Computed values

orthorhombic BePt₂O₅ (#63) by hybrid DFT (HSE06) -> magnetic moment 0.00 μB per atom
SnGeS2 (P21/m) by r2SCAN+rVV10 -> bulk modulus K 25 GPa
monoclinic Cu₂HgSiTe₂S₂ (#5) by DFT (r2SCAN) -> V/N 23.3 A^3/atom
tetragonal Li₃VO₄ (#121), temperature: 300 by Boltzmann equation in PET-MAD, on a structure that the potential relaxed and DFT didn't -> off-diagonal fraction κOD/κL at 300 K (phonon Boltzmann transport, MLFF) 2.06 %, four-phonon scattering rate normalized to the total rate for heat-carrying phonons at 300 K (BTE with MLP force constants) 8.2 %, phonon mean free path at 50% cumulative lattice thermal conductivity at 300 K (BTE, machine-learning potential) 33.4 nm, phonon thermal conductivity along a at 300 K from the BTE with MLIP force constants 15.86 W/m·K, MLIP-based phonon thermal conductivity in the b direction at 300 K from Boltzmann transport theory 15.86 W/m·K, κL,c(300 K) from MLIP + phonon BTE 14.00 W/m·K
monoclinic SrLaAlO₄(012) (#14) by DFT (r2SCAN) -> surface energy 1.17 J m-2
tetragonal ordered LiIn₀.₁₂₅Ga₀.₈₇₅Te₂ (#81), gap: own, wavelength: 248, period: 100, width: 30, height: 150 by Meep, on r2SCAN+rVV10 -> extinction ratio of the wire-grid polariser at a wavelength of 248 nm 43.8 dB, wire-grid polarizer transmittance at 248 nm 42 %
Ba3CdTe5 (P63/m) by hybrid DFT (HSE06) -> computed minimum vertical gap between the valence and conduction bands 0.98 eV, computed Eg^SOC 0.48 eV
rhombohedral AlMoO₃ (#160), temperature: 300 by Boltzmann equation in PET-OMat, on a structure that the potential relaxed and DFT didn't -> average phonon linewidth-to-frequency ratio at 300 K from the Boltzmann transport equation with a machine-learned interatomic potential 0.52 %, off-diagonal fraction κOD/κL at 300 K (phonon Boltzmann transport, MLFF) 0.38 %, four-phonon scattering rate normalized to the total rate for heat-carrying phonons at 300 K (BTE with MLP force constants) 2.1 %, phonon mean free path at 50% cumulative lattice thermal conductivity at 300 K (BTE, machine-learning potential) 98.3 nm
Fe2CoPt (P4/mmm) by DFT (r2SCAN) -> bulk modulus K 206 GPa
tetragonal Li₃MgHf₈Zr₄N₁₆ (#139) by DFT (PBEsol) -> V/N 11.1 A^3/atom
triclinic Ba₄Ca₂NdAgHf₈O₂₄ (#1) by hybrid DFT (HSE06) (remark: 4f levels left out) -> computed bandgap energy 5.00 eV
monoclinic CaAs₂O₆ (#15) by DFT (r2SCAN) -> enthalpy of formation -1.86 eV per atom
orthorhombic V₂C(011) (#62) by DFT (r2SCAN) -> work function 4.16 eV
hexagonal Fe₇Ga₃As (#194) by DFT (r2SCAN) -> mass density 7.83 g/cm^3, decomposition energy (negative if stable) 146 meV per atom, cohesive energy 4.03 eV per atom, density of states at the Fermi energy 0.37 per eV per atom
tetragonal TlYTe₄ (#140) by r2SCAN+rVV10 -> enthalpy of formation -0.82 eV per atom
2H-VS₂ by r2SCAN+rVV10 -> computed minimum vertical gap between the valence and conduction bands 0.80 eV